Crystal, Symmetry, Functional, Result
RaMgPH, P3m1, PET-MAD-S 1.6 (machine-learned potential), Hill-averaged shear modulus GH 18.65 GPa; aggregate Young's modulus Y (VRH) 48.80 GPa; single-crystal elastic constant C11 79.13 GPa; single-crystal elastic constant C12 37.27 GPa; single-crystal elastic constant C13 30.27 GPa; single-crystal elastic constant C33 46.33 GPa
Mo3Pt5, P4/mmm, PET-OMat-S (machine-learned potential), Hill-averaged shear modulus GH 104.2 GPa; aggregate Young's modulus Y (VRH) 273.3 GPa; single-crystal elastic constant C11 415.8 GPa; single-crystal elastic constant C12 110.2 GPa; single-crystal elastic constant C13 192.6 GPa; single-crystal elastic constant C33 358.3 GPa
Ta2NiSi2, P4/mbm, PET-OMat-S (machine-learned potential), Hill-averaged shear modulus GH 91.81 GPa; aggregate Young's modulus Y (VRH) 238.3 GPa; single-crystal elastic constant C11 276.9 GPa; single-crystal elastic constant C12 128.7 GPa; single-crystal elastic constant C13 175.0 GPa; single-crystal elastic constant C33 263.2 GPa
BiSF, P6_3mc, PET-MAD-S 1.6+D3(BJ) (machine-learned potential), Hill-averaged shear modulus GH 20.90 GPa; aggregate Young's modulus Y (VRH) 55.44 GPa; total energy with respect to the Pnma structure 69.87 meV/atom; Hill-averaged Poisson ratio 0.326; isotropic aggregate VP 3.469 km s⁻¹; transverse elastic wave velocity in the polycrystal 1.762 km s⁻¹